Simulation summary

[PET-OMat-S (machine-learned potential)] KMgAs [P63mc]: elastic stiffness c44 = 6.79 GPa, Poisson's ratio νH in the Hill approximation = 0.260
[SevenNet-l3i5 (machine-learned potential)] C49 ZrSi2: formation enthalpy = -0.6 eV atom⁻¹; vs experiment: formation enthalpy = -159 kJ/mol (C49, 298 K)
[DFT-PBEsol] GaAlP2 [P3m1], -3% uniaxial strain along [11-20]: mean strain normal to the load axis = 0.705 %
[PBE+U] orthorhombic Sr2WCrO6 [Fmmm, No. 69]: unit cell dimension a = 7.869 Å, lattice constant b = 8.042 Å, c = 8.091 Å